Compound & Case & Theory & Remark & E$_{seg}$ relative to the most stable site in bulk Cu, averaged per solute atom (negative if bound) [eV] \\
\hline
O at the asymmetric 35.4° grain boundary (1 -4 1)/(-11 -4 5) (Σ27) in fcc Cu & lowest-energy structure located, 2.46 solutes per nm² & r²SCAN & not checked against measurements; the solute changed the boundary's structure; includes a gain of the host's own & -1.36 \\